Calculated properties

## monoclinic GeIrPt₅Si₅ (space group Pm, monoclinic)
DFT-PBEsol results
density of states within about 0.4 eV of the Fermi level: 0.155 states/eV per atom

## hexagonal Li₄Sr (space group P6₃/mmc, hexagonal)
DFT-PBE results
density of states within about 0.4 eV of the Fermi level: 0.638 states/eV per atom

## monoclinic O₈TiV₃ (space group P2/m, monoclinic), biaxially strained by -2.25% in the (001) plane
DFT-PBEsol results
density of states within about 0.4 eV of the Fermi level: 0.438 states/eV per atom
spin polarisation near the Fermi level: 66.86 %
largest spin moment on one atom: 1.094 μB
energy relative to the unstrained cell: 9.872 meV/atom
mean in-plane stress, positive in tension: -6.858 GPa

## rhombohedral Al₅Mo (space group R3̄c, rhombohedral)
r2SCAN+rVV10 results
density of states within about 0.4 eV of the Fermi level: 0.235 states/eV per atom

## hP12-WB2 (space group P63/mmc)
DFT-PBEsol results
density of states within about 0.4 eV of the Fermi level: 0.272 states/eV per atom

## AlB5P6 (space group Amm2)
PBE+D2 results
density of states within about 0.4 eV of the Fermi level: 0.061 states/eV per atom

## monoclinic Al₂Ga₄N₃PSb₂ (space group Pm, monoclinic), uniaxial strain ε = +2.4% along [001]
DFT-PBEsol results
density of states within about 0.4 eV of the Fermi level: 0.224 states/eV per atom
uniaxial stress, positive in tension: 2.851 GPa

## orthorhombic Al₇CoTi₄ (space group Imm2, orthorhombic)
SCAN results
density of states within about 0.4 eV of the Fermi level: 0.575 states/eV per atom

## monoclinic CoHf₄Ir₇ (space group C2/m, monoclinic)
DFT-PBEsol results
density of states within about 0.4 eV of the Fermi level: 0.995 states/eV per atom

## trigonal Re₃S₂Se₆W (space group P3m1, trigonal)
PBE+rVV10L results
remark: doubtful
density of states within about 0.4 eV of the Fermi level: 0.701 states/eV per atom

## orthorhombic FeMnNi₂ (space group Imm2, orthorhombic), biaxially strained by +1.5% in the (001) plane
DFT-PBEsol results
density of states within about 0.4 eV of the Fermi level: 1.375 states/eV per atom
largest spin moment on one atom: 2.329 μB
energy relative to the unstrained cell: 4.150 meV/atom
mean in-plane stress, positive in tension: 3.906 GPa

## rhombohedral BaPb₃ (space group R3̄m, rhombohedral), uniaxial ε_[0001] = +2%, ε⊥ = 0
PBE+D3(BJ) results
density of states within about 0.4 eV of the Fermi level: 0.491 states/eV per atom
energy relative to the unstrained cell: 2.820 meV/atom
uniaxial stress, positive in tension: 1.217 GPa

## Nb7Cu6 (space group R-3m)
RPBE results
density of states within about 0.4 eV of the Fermi level: 0.892 states/eV per atom

## tetragonal Ga₃Ir (space group P4₂/mnm, tetragonal)
DFT (LDA) results
density of states within about 0.4 eV of the Fermi level: 0.220 states/eV per atom

## NbVO4 (space group Cmmm)
rSCAN results
remark: not the ground state; doubtful
density of states within about 0.4 eV of the Fermi level: 0.595 states/eV per atom

## tetragonal Bi₂O₁₀SbTa (space group P4mm, tetragonal), at 1.5 GPa
DFT-PBEsol results
density of states within about 0.4 eV of the Fermi level: 0.220 states/eV per atom